crystal  space group  functional  orbital radius of a hydrogen-like donor [Å]  static permittivity that screens a point charge
NaLiHfZr3N6  P3112  DFT (PBEsol)  214.9  176.9